[hybrid DFT (HSE06)] Ba1 Ga2 Mg2 N4 in Cm, monoclinic: calculated band gap = 3.1 eV
[DFT (r2SCAN)] Mo3 N2 in C2/m, monoclinic: volume = 11 Å³ per atom